DFT results

| crystal | space group | system | method | remark | result |
|---|---|---|---|---|---|
| alpha-quartz SiO2 | P3221 | K on Si's site | DD-RSH-CAM | this charge state isn't settled | d_min(K–O), q = +3 2.46 Å; potassium displacement from the lattice site in the +3 charge state 2.15 Å; d_min(K–O), q = +2 2.49 Å; potassium displacement from the lattice site in the +2 charge state 2.03 Å; d_min(K–O), q = +1 2.48 Å; potassium displacement from the lattice site in the +1 charge state 2.03 Å |
| HfO2 | Pca21 | interstitial K | DFT-r2SCAN | - | d_min(K–O), q = +1 2.27 Å; d_min(K–O), q = 0 2.28 Å |
| zircon-type ZrSiO4 | - | K interstitial (K(i)) | DD-RSH-CAM | - | d_min(K–O), q = +1 2.22 Å; d_min(K–O), q = 0 2.24 Å |
| WO3 (tungstic oxide) | P2_1/c, #14 | K interstitial (K(i)) | DD-RSH-CAM | - | d_min(K–O), q = +1 2.51 Å; d_min(K–O), q = 0 2.52 Å |